AgCaAsO4 (space group Cmcm, No. 63), at 300 kelvin; r2SCAN; ω at 50% κph accumulation (100 nm grains): 72 1/cm; ω at 90% κph accumulation (100 nm grains): 231 1/cm